Calculated properties

PBE+D3 predicts that AgGaBr<sub>4</sub> (silver gallium bromide) (#12) has a hole effective mass (harmonic mean over directions) of 1.056 m_0.
GGA-PBEsol predicts that Mg<sub>2</sub>SiGeO<sub>6</sub> (#8) (remark: doubtful) has a hole effective mass (harmonic mean over directions) of 2.772 m_0.
PW91 predicts that InAlN<sub>2</sub> (indium aluminum nitride) (#156) has a hole effective mass (harmonic mean over directions) of 0.383 m_0.
r²SCAN gives Ag<sub>2</sub>AlInCl<sub>8</sub> (silver aluminum indium chloride) (#2) (remark: doubtful) a hole effective mass (harmonic mean over directions) of 3.903 m_0.
rVV10 gives GeBi<sub>2</sub>Te<sub>4</sub> (#166) a hole effective mass (harmonic mean over directions) of 0.103 m_0.
optB86b-vdW predicts that In<sub>2</sub>SeS (#164) has a hole effective mass (harmonic mean over directions) of 0.168 m_0.
GGA-PBEsol gives InGa2AlP4 (Amm2) a hole effective mass (harmonic mean over directions) of 0.239 m_0.
GGA-PBEsol predicts that Mg<sub>3</sub>ZnSi<sub>4</sub>O<sub>12</sub> (#5) (remark: doubtful) has a hole effective mass (harmonic mean over directions) of 4.447 m_0.